DFT results

harmonic transition-state theory on rev-vdW-DF2 run on elementary step Si3H8* → SiH3SiHSiH3* + H* on the Si termination of CoSi2(111) at 9.0 nm⁻² Cl precoverage, slab area 1.12 × 10⁻¹⁴ cm² per cell (remark: this method missed its lab check on clean surfaces' barriers; the surface itself rearranges; the layer rearranges into a higher form than its reference, and a lower one may exist; may include a further rebuilding of the surface) finished: log10 of the forward rate constant in s⁻¹ (200 °C) = -11.5, log10 of the forward rate constant in s⁻¹ (300 °C) = -7.6, log10 of the forward rate constant in s⁻¹ (400 °C) = -4.8, log10 of the backward rate constant in s⁻¹ (300 °C, per site at unit coverages) = 4.2, log10 of the reaction probability per collision from the gas (300 °C, if the layer doesn't block it) = -20.9
harmonic transition-state theory on rev-vdW-DF2 run on the reaction Hf(NH)F* → HfF* + NH* on Hf/N-terminated HfN(100) (remark: this method missed its lab check on barriers; the saddle has no imaginary mode on a rigid slab) finished: log10 of the forward rate constant in s⁻¹ (200 °C) = -15.2, log10 of the forward rate constant in s⁻¹ (300 °C) = -10.3, log10 of the forward rate constant in s⁻¹ (400 °C) = -6.8, log10 of the backward rate constant in s⁻¹ (300 °C, per site at unit coverages) = 9.4
harmonic transition-state theory on optB88-vdW//rev-vdW-DF2 run on the reaction Rh(cod)(Cp)* → Rh(cyclo[CCHCHCHCH])(cod)* + H* on Rh(211), cod: 1,5-cyclooctadiene (remark: the same calculation in rev-vdW-DF2 missed its lab check on barriers; an adsorbate's ring lies on the surface, and has nearly left its metal) finished: log10 of the forward rate constant in s⁻¹ (200 °C) = 8.1, log10 of the forward rate constant in s⁻¹ (300 °C) = 9.1, log10 of the forward rate constant in s⁻¹ (400 °C) = 9.7, log10 of the backward rate constant in s⁻¹ (300 °C, per site at unit coverages) = -1.3
harmonic transition-state theory on RPBE//rev-vdW-DF2 run on the reaction CH3CH2I* → C2H5* + I* on Ir(111) precovered with 4.8 I per nm², 1.03 nm² cell (remark: further bonds break past the saddle; the reactant is unbound in this method, so this means little) finished: log10 of the forward rate constant in s⁻¹ (200 °C) = 7.0, log10 of the forward rate constant in s⁻¹ (300 °C) = 8.0, log10 of the forward rate constant in s⁻¹ (400 °C) = 8.7
harmonic transition-state theory on RPBE//rev-vdW-DF2 run on the reaction ZrF2* + H* → ZrF* + HF* on Al-terminated D023-ZrAl3(110) (remark: the saddle is only one stage's, and another may be higher; DFT didn't follow the whole path) finished: log10 of the forward rate constant in s⁻¹ (200 °C, per site at unit coverages) = -9.4, log10 of the forward rate constant in s⁻¹ (300 °C, per site at unit coverages) = -5.3, log10 of the forward rate constant in s⁻¹ (400 °C, per site at unit coverages) = -2.4, log10 of the backward rate constant in s⁻¹ (300 °C, per site at unit coverages) = 10.2
harmonic transition-state theory on r2SCAN+rVV10//rev-vdW-DF2 run on formation of RuF4* and AlF* from RuF5* and Al* on the Al/Ru-terminated RuAl (110) facet (remark: the same calculation in rev-vdW-DF2 missed its lab check on barriers; the slab's lower magnetic state isn't used) finished: log10 of the forward rate constant in s⁻¹ (200 °C, per site at unit coverages) = 12.6, log10 of the forward rate constant in s⁻¹ (300 °C, per site at unit coverages) = 12.6, log10 of the forward rate constant in s⁻¹ (400 °C, per site at unit coverages) = 12.7
harmonic transition-state theory on r2SCAN+rVV10//rev-vdW-DF2 run on Mo(C6H6)2* → Mo(C6H6)* + C6H6* on NH/Mo(321) (NH precoverage = 10.8 nm⁻²), slab area 1.67 × 10⁻¹⁴ cm² per cell (remark: the same calculation in rev-vdW-DF2 missed its lab check on clean surfaces' barriers; an adsorbed state may be short-lived; it may split as it lands; a lower path may have been missed; may be too fast, as any rise to the separated fragments isn't counted) finished: log10 of the forward rate constant in s⁻¹ (200 °C) = 0.4, log10 of the forward rate constant in s⁻¹ (300 °C) = 2.4, log10 of the forward rate constant in s⁻¹ (400 °C) = 3.8
harmonic transition-state theory on rev-vdW-DF2 run on the reaction CH2CCN* → CH2CC* + N* on Al/Cu-terminated θ-CuAl2(101) (remark: this method missed its lab check on barriers) finished: log10 of the forward rate constant in s⁻¹ (200 °C) = 4.7, log10 of the forward rate constant in s⁻¹ (300 °C) = 6.1, log10 of the forward rate constant in s⁻¹ (400 °C) = 7.0
harmonic transition-state theory on optB88-vdW//rev-vdW-DF2 run on dissociation of adsorbed Si3H8 into SiH3SiH2SiH2* and H* on Si-terminated MoSi2(112) (tetragonal phase) bearing 1.8 C6H6 per nm², slab area 1.65 × 10⁻¹⁴ cm² per cell (remark: the same calculation in rev-vdW-DF2 missed its lab check on clean surfaces' barriers) finished: log10 of the forward rate constant in s⁻¹ (200 °C) = 3.4, log10 of the forward rate constant in s⁻¹ (300 °C) = 4.8, log10 of the forward rate constant in s⁻¹ (400 °C) = 5.8
harmonic transition-state theory on optB88-vdW//rev-vdW-DF2 run on Cu(CH3N(CH3)CH2C(CH3)O)(ads) → Cu(ads) + CH3N(CH3)CH2C(CH3)O(ads) on η2-CuAl(001) (mixed Al/Cu termination, cell axes ordered b < c < a) (remark: the same calculation in rev-vdW-DF2 missed its lab check on barriers; the saddle has no imaginary mode on a rigid slab) finished: log10 of the forward rate constant in s⁻¹ (200 °C) = 6.8, log10 of the forward rate constant in s⁻¹ (300 °C) = 7.8, log10 of the forward rate constant in s⁻¹ (400 °C) = 8.5, log10 of the backward rate constant in s⁻¹ (300 °C, per site at unit coverages) = 6.6
harmonic transition-state theory on optB88-vdW//rev-vdW-DF2 run on surface reaction SiCl4(a) → SiCl3(a) + Cl(a) on the Si termination of NbSi2(10-12) in the presence of 13.7 preadsorbed Si atoms per nm², slab area 1.53 × 10⁻¹⁴ cm² per cell (remark: the same calculation in rev-vdW-DF2 missed its lab check on clean surfaces' barriers; the layer has a lower arrangement that the search missed; may be too fast, as any rise to the separated fragments isn't counted) finished: log10 of the forward rate constant in s⁻¹ (200 °C) = 8.6, log10 of the forward rate constant in s⁻¹ (300 °C) = 9.3, log10 of the forward rate constant in s⁻¹ (400 °C) = 9.7, log10 of the reaction probability per collision from the gas (300 °C) = -1.7
harmonic transition-state theory on rev-vdW-DF2 run on the reaction Ru(EtCp)2* → Ru(cyclo[C(CH2CH3)CCHCHCH])(EtCp)* + H* on Ru(10-15) (remark: this method missed its lab check on barriers; an adsorbate's ring lies on the surface, and has nearly left its metal; the barrier may be too low, as DFT didn't follow the whole path) finished: log10 of the forward rate constant in s⁻¹ (200 °C) = 6.9, log10 of the forward rate constant in s⁻¹ (300 °C) = 7.9, log10 of the forward rate constant in s⁻¹ (400 °C) = 8.6, log10 of the backward rate constant in s⁻¹ (300 °C, per site at unit coverages) = -12.4